Calculated properties

Q: What does DFT (PBE) give for HfZrTaNb₂N₅ [Imm2]?
A: The energy of formation is -1.29 eV/atom.

Task: estimate the DFT-LDA result for CsInS₂ [I4̄2d] (remark: doubtful: it includes the strain energy of another functional's geometry).
Answer: energy of formation -1.13 eV/atom

Q: What does DFT (PBE) give for ordered Na₀.₅Li₀.₅S [P3m1]?
A: The energy of formation is -0.87 eV/atom.

Task: estimate the revTPSS result for PbCdSSe [R3m].
Answer: energy of formation -0.53 eV/atom

Q: What does SevenNet-l3i5 (machine-learned potential) give for Bi₄NI [P3m1] (remark: doubtful: it includes the strain energy of another functional's geometry)?
A: The energy of formation is 0.28 eV/atom.

Q: What does optB88-vdW give for molybdenum phosphide [P6̄m2]?
A: The energy of formation is -0.63 eV/atom.

Q: What does DFT (PBE) give for ScTi3N4 [Cmmm] (remark: doubtful: it includes the strain energy of another functional's geometry)?
A: The energy of formation is -1.79 eV/atom.

Task: estimate the AM05 result for Mg₂TiSiO₆ [Cm].
Answer: energy of formation -2.82 eV/atom

Task: estimate the DFT (PBEsol) result for BaCaSn₂O₆ [Fm3̄m].
Answer: energy of formation -2.24 eV/atom

Task: estimate the r2SCAN meta-GGA result for ScTi₆Sn₆ [P6/mmm] (remark: doubtful: it includes the strain energy of another functional's geometry).
Answer: energy of formation -0.42 eV/atom

Task: estimate the r2SCAN meta-GGA result for Ta2NbMoP4 [P3m1].
Answer: energy of formation -0.94 eV/atom

Task: estimate the PET-OMat-S+D3(BJ) (machine-learned potential) result for ordered Ga₀.₈Al₀.₂P [Cm].
Answer: energy of formation -0.44 eV/atom